At the BLYP level, BaSr<sub>2</sub>Cl<sub>6</sub> (P-6) (-4.5% biaxial strain in the (0001) plane) shows a CBM effective mass of 0.57 m_0.